Calculations on the reaction AlH(N(CH3)3)* → Al(N(CH3)3)* + H* on Al-terminated RuAl(100) with r²SCAN+rVV10//rev-vdW-DF2 (remark: the same calculation in rev-vdW-DF2 missed its lab check) yield an activation barrier relative to the adsorbed reactant of 1.18 eV.

Calculations on the reaction Al(iPr-amd)I* → AlI* + iPr-amd* on Al/Co-terminated CoAl(110) (iPr-amd: N,N'-diisopropylacetamidinate) with optB88-vdW//rev-vdW-DF2 (remark: the same calculation in rev-vdW-DF2 missed its lab check; a bond is so stretched that an adsorbate may be little more than its pieces; the program warned about an electronic state; the barrier may be far too high, as the path may not begin at the reactant's lowest pose) yield an activation barrier relative to the adsorbed reactant of 1.55 eV.

Calculations on the reaction CH3C(CH)CHC(CH3)CH2O* → CH3C(C)CHC(CH3)CH2O* + H* on Ru(10-11) with r²SCAN+rVV10//rev-vdW-DF2 (remark: the same calculation in rev-vdW-DF2 missed its lab check) yield an activation barrier relative to the adsorbed reactant of 0.39 eV.

With r²SCAN+rVV10//rev-vdW-DF2, we obtain for the reaction TiCpNCl* → TiCpN* + Cl* on N/Ti-terminated TiN(100) (remark: the same calculation in rev-vdW-DF2 missed its lab check) an activation barrier relative to the adsorbed reactant of 1.23 eV.